First-principles data

* rhombohedral Mg(CH5N3)6(BH4)2 [R-3], (10-11)-oriented surface: r2SCAN+rVV10 ionization potential (IP) 5.57 eV
* monoclinic gold(III) phosphate (AuPO4) [C2/c], (11-1)-oriented surface: DFT (r2SCAN) ionization potential (IP) 7.94 eV
* rhombohedral NaO2Tl [R-3m], (10-14)-oriented surface: DFT (r2SCAN) ionization potential (IP) 5.23 eV
* orthorhombic barium metaniobate (BaNb2O6) [Pmma], (100)-oriented surface: DFT (r2SCAN) ionization potential (IP) 6.08 eV
* monoclinic CoO5RuSr [P21/c], (010)-oriented surface: DFT (r2SCAN) ionization potential (IP) 4.66 eV
* orthorhombic Br3InMg [Pnma], (001)-oriented surface: r2SCAN+rVV10 ionization potential (IP) 5.77 eV
* HgNi2O4 [I41/amd], (001) surface: r2SCAN+U+rVV10 ionization potential (IP) 6.17 eV
* monoclinic Rb2S7Sb4 [P21/c], (10-2)-oriented surface: DFT (r2SCAN) ionization potential (IP) 4.48 eV